| crystal | symmetry | case | functional | remark | result |
|---|---|---|---|---|---|
| InGaZnO4 (amorphous, low density, 4.75 g/cm³) | - | O atom (bonded to 2 In and 2 Zn; 3.32 Å from the defect) at an O vacancy (charge +2; the missing O was bonded to 3 In and 1 Ga; nearest metals In at 2.0 Å, In at 2.2 Å, Ga at 2.4 Å, In at 2.8 Å and Zn at 3.6 Å) | LAK on r2SCAN geometries | such values missed their lab check; a learned potential made the glass; includes a lasting rearrangement of the glass | electric quadrupole coupling constant C_Q of the O-17 nucleus -1.30 MHz |
| uncoated rutile-phase SnO2(110) | - | ordered monolayer of the carboxylic acid C5H10O2 (R-COOH → RCOO* + H*, R = butyl, H* on a surface anion), molecules packed at 2.33 per nm², 1 to a cell | BEEF-vdW on rev-vdW-DF2 geometries | this kind of calculation missed its lab check; sensitive to the slab's thickness; such changes were mostly too negative | surface-dipole contribution to the work function change on coating (vacuum-level step, no band bending) -1.88 eV |
| w-AlN | - | Mg atom occupying an Al lattice site paired with a Be atom occupying an Al lattice site (MgAl–BeAl), charge -1, spin 1/2, about Cs symmetry, nucleus: Al with 4 N at 1.87 to 1.92 Å, 2.79 Å from the atom with the most spin | DD-PBE0 on HSE06 geometries | - | atomic spin population (Voronoi partitioning) -0.005 electrons |
| Ce in place of Hf at the 180° domain wall on (100) in polar orthorhombic (Pca21) HfO2 | - | with the tetragonal pattern reversed and the polar layers in register, charge 0, defect at (0, 0, 0) of the non-polar parent's cell, one defect per 51 Å² of wall, wall moving with oxygen crossing the cation plane | HSE06 on r2SCAN+rVV10 geometries | not checked against measurements | domain-wall step barrier through the defect, easier direction 0.017 eV; Eb (wall step through the defect, harder direction) 0.274 eV; highest overall energy barrier for domain-wall motion past the defect in the easier direction 0.364 eV; highest overall energy barrier for domain-wall motion past the defect in the harder direction 0.413 eV; energy barrier for moving the defect-free domain wall over the same wall area 0.097 eV |
| cubic Mo | Im-3m, cubic | Al-Ti pair (Al on Mo's site and Ti on Mo's site), 108 sites, pair separation 2.77 Å, site-to-site distance 2.73 Å, zero shared host neighbours | r2SCAN meta-GGA | this method missed its lab check on indium's pairs in Cu and Ag | E_bind (> 0 attractive, < 0 repulsive) -0.227 eV |
| CH2OH(ads) on Ru(10-15) at a preadsorbed dmpd coverage of 1.2 nm⁻² | - | 1.69 nm² cell, dmpd: 2,4-dimethylpentadienyl | r2SCAN+rVV10//rev-vdW-DF2 | the same calculation in rev-vdW-DF2 missed its lab check on clean surfaces; the clean surface's cell may differ in width | E_ads − E_ads(clean surface), positive if weaker 0.24 eV |
| yttrium aluminum garnet (Y3Al5O12) | - | Pd atom occupying an Y lattice site (PdY) | HSE06 hybrid DFT | - | shortest Pd–O separation, defect charge -1 1.99 Å; off-center displacement of Pd (charge state -1) 0.98 Å; shortest Pd–O separation, defect charge -2 2.18 Å; off-center displacement of Pd (charge state -2) 0.73 Å; shortest Pd–O separation, defect charge -3 2.28 Å; off-center displacement of Pd (charge state -3) 0.69 Å |
| cubic BN | F-43m, cubic | H at an interstitial site paired with a Mg atom occupying a B lattice site (H_i–Mg_B), charge -1, spin 1/2, about C3v symmetry, nucleus: N with 3 B at 1.50 to 1.51 Å and 1 Mg at 1.85 Å, 2.0 Å from the atom with the most spin, mean of 3 alike | r2SCAN on HSE06 geometries | this charge is never the stable one; in a test radical the isotropic part was over 25% off the all-electron value | isotropic part of the nitrogen-14 hyperfine tensor 15.8 MHz; dipolar hyperfine coupling T of ¹⁴N (A∥ = A_iso + 2T) 3.11 MHz |
| initially bare Si-Co-Si-trilayer-terminated CoSi2(111) after adsorption of 16.4 Cl per nm² | - | removal of one surface atom as Co(g), 1.10 nm^2 surface supercell | r2SCAN+rVV10 | not checked against measurements; a rebuilt layer, which a real surface needn't reach; an upper bound; r2SCAN+rVV10's magnetism here may be an artefact | ΔE_rem (minimum over sites found, any ligands supplied by the surface) 5.56 eV |
| Ge | Fd-3m | Pb on Ge's site at the 30° Shockley partial, Burgers vector 1/6⟨112⟩, line along ⟨110⟩, glide plane (111), core structure: glide set, with its core atoms paired along the line, one defect per 16.1 Å of line | HSE06 on r2SCAN geometries | the same calculation in r2SCAN missed its lab check in Si; an electronic state is unsure | dislocation binding energy for a Fermi level 0.11 eV above the valence band maximum, positive if attractive 0.33 eV; dislocation binding energy for a Fermi level 0.61 eV above the valence band maximum, positive if attractive 0.33 eV |
| cubic Ag | Fm-3m, cubic | free-standing 1.19 nm thick (111) film, slab of 5 atomic layers, ordered N adlayer (6.9 atoms/nm²) on the top surface | RPBE on rescaled r2SCAN geometries | not checked against measurements | energy of adsorption per nitrogen atom from 1/2 N2, negative when bound, neglecting zero-point vibrations 3.44 eV |
| beta-Si3N4 | P63/m | interstitial Na, charge +1, no free-carrier scattering, 1e20 defects/cm³ | PBEsol (partly with r2SCAN force constants) + T-matrix and Boltzmann transport | the same calculation in r2SCAN missed its lab check on dopants that give free carriers; the defect's scattering is probably a little low; this method makes the pure crystal's conductivity far too high; rough, as an atom is too loosely held to be harmonic | mean phonon-defect scattering rate at 2 THz (force-constant perturbation only) 1.3 ns⁻¹; mean phonon-defect scattering rate at 3 THz (force-constant perturbation only) 15 ns⁻¹; mean phonon-defect scattering rate at 4 THz (force-constant perturbation only) 110 ns⁻¹; mean phonon-defect scattering rate at 6 THz (force-constant perturbation only) 23 ns⁻¹; mean phonon-defect scattering rate at 8 THz (force-constant perturbation only) 44 ns⁻¹; mean phonon-defect scattering rate at 12 THz (force-constant perturbation only) 34 ns⁻¹ |
| exit-channel complex of the gas-phase RuH(O)F3 + BH3 → RuH2(O)F2 + BH2F ligand exchange | - | multiplicity = 1 | ωB97X-D3(BJ) | - | B–F distance (bond formed in the reaction) 1.48 Å; B–F Mayer BO (bond made in the reaction) 0.70 |
| cubic Y2O3 | Ia-3, cubic | Hf atom occupying an Y lattice site paired with a Ca atom occupying an Y lattice site (HfY–CaY), charge +1, spin 1/2, on the Y site with 6 O at a mean 2.28 Å and the Y site with 6 O at a mean 2.28 Å, about C1 symmetry, nucleus: Ca with 6 O at 2.34 to 2.51 Å, part of the defect, 2.51 Å from the atom with the most spin | PBEsol on HSE06 geometries | the isotropic part lacks core polarization | isotropic ⁴³Ca hyperfine coupling a 0.76 MHz; anisotropic ⁴³Ca hyperfine constant b (A∥ = a + 2b) -0.34 MHz |
| Si-O hydrolysis step in acidic wet etching of SiO2 (modeled by the Si(OH)2F-OSi(OH)3 cluster) with aqueous H3O⁺ | - | associative attack at 1 molar etchant, with 4 more water molecules included explicitly | PBE0-D3(BJ)/SMD//B3LYP-D4 | this method missed its lab check; probably too high, as the hydronium must stay beside the bond | Gibbs free energy change from the separated reactants to the product complex at 25 °C 34.6 kJ/mol |
| amorphous In-Ga-Zn-O (In:Ga:Zn = 2:1:2) | - | Ga atom (bonded to 5 O; 3.57 Å from the defect) at an O vacancy holding one H (charge +1; as H on metal; the missing O was bonded to 2 In and 1 Ga; nearest metals In at 2.0 Å, Ga at 2.0 Å, In at 2.1 Å, Ga at 3.2 Å and Zn at 3.6 Å) | LAK on r2SCAN geometries | such values missed their lab check; a learned potential made the glass; includes a lasting rearrangement of the glass; the sign means little, as η is near 1 | gallium-71 quadrupolar coupling C_Q -16.8 MHz |
| OH-terminated α-cristobalite SiO2(101) with 4.9 OH nm⁻² as single silanols | - | reaction B-O-H* + TiCl4 → B-O-TiCl3* + HCl (next cycle's ligand exchange; following O-H* + BCl3 → O-BCl2* + HCl and then O-BCl2* + H2O → O-BCl(OH)* + HCl and then O-BCl(OH)* + H2O → O-B(OH)2* + HCl; the grafted B is bonded to one O of the surface), slab area 1.63 nm² per cell | r2SCAN+rVV10 | - | TS bond length of the new H-Cl bond 1.44 Å; TS bond length of the new Ti-O bond 1.98 Å; TS bond length of the scissile O-H bond 1.38 Å; TS bond length of the scissile Ti-Cl bond 2.64 Å; lower bound on the magnitude of the unstable-mode frequency at the transition state 561 cm⁻¹ |
| diamond cubic Si | Fd-3m | Au on Si's site next to interstitial Cr, charge +1, spin 1, about C3v symmetry, nucleus: Cr with 9 Si at 2.49 to 2.77 Å and 1 Au at 2.59 Å, part of the defect and with the most spin | HSE06 hybrid DFT | transition-metal guests' couplings missed their lab check; may be spin-contaminated; the orbital term is left out, and may be large | A_iso(⁵³Cr) 44.5 MHz; anisotropic hyperfine constant b of ⁵³Cr (A∥ = a + 2b) 2.65 MHz |
| hydroxylated β-Ga2O3(010) surface (5.8 terminal OH nm⁻², 5.8 bridging OH nm⁻²) | - | reaction O-H* + Ga(iPr)3 → O-Ga(iPr)2* + C3H8 (first ligand exchange), periodic surface cell, 1.37 nm² | r2SCAN+rVV10 | - | d(H–C) at the TS (bond formed) 1.45 Å; d(Ga–O) at the TS (bond formed) 2.03 Å; TS bond length of the O–H bond that is cleaved 1.21 Å; TS bond length of the Ga–C bond that is cleaved 2.29 Å; νi(TS), lower bound 1234 cm⁻¹ |
| polar orthorhombic (Pca21) Hf0.5Zr0.5O2 with Y on 12.5% of the cation sites and compensating vacancies on 3.12% of the O sites | - | (001) film at -2% biaxial strain, one quasi-random Hf14Zr14Y4O62 cell, lowest unconstrained path found for polarization reversal in 32 formula units | DFT (PBEsol) | not checked against measurements | transition-state energy for polarization switching, relative to the initial polar state 47.2 meV per formula unit |
| amorphous indium-gallium oxide (1:5 In:Ga) | - | O atom (neighbours Ga at 1.82 Å (which has 5 O), Ga at 2.07 Å (6 O), In at 2.08 Å (5 O)), pristine structure from quench run 1, 1 eV line broadening, absolute energy scale set by the measured peak of ZnO | LAK with a full core hole on r2SCAN geometries | such values missed their lab check; a learned potential made the glass | O K-edge onset energy (σ = 0.25 Mb) 531.78 eV; centroid energy of the O K-edge absorption spectrum between 528 and 548 eV 538.44 eV; oxygen K-edge absorption peak energy (1st of 2 peaks) 533.5 eV; absorption peak position E_peak at the O K edge (peak 2 of 2) 537.6 eV |
| an extra Ir atom in amorphous SiO2 of low density | - | charge +2, mean over cells' lowest sites | r2SCAN meta-GGA | the glass is a bond-switching model | Bader charge of Ir 1.08 e; total magnetic moment 1 μB |
| monoclinic HfO2 | P21/c | Rh on Hf's site, charge -2, spin 1/2, about C1 symmetry, nucleus: Rh with 5 O at 2.02 to 2.20 Å, part of the defect and with the most spin | r2SCAN on HSE06 geometries | transition-metal guests' couplings missed their lab check; the orbital term is left out, and may be large | ¹⁰³Rh isotropic hyperfine coupling constant A_iso 55.9 MHz; anisotropic ¹⁰³Rh hyperfine constant b (A∥ = a + 2b) -22.5 MHz |
| amorphous indium silicon oxide (In:Si = 5:1 in atomic ratio) with interstitial hydrogen | - | mean of 3 sites, each with 1 In nearest neighbours | HSE06 hybrid DFT | a learned potential made the glass; not checked against measurements; in r2SCAN it would probably ionise first at some sites; a larger cell would probably lower r2SCAN's barrier at some sites | smallest single-jump barrier for metal-bonded H to form a hydroxyl group, charge state -1 0.71 eV |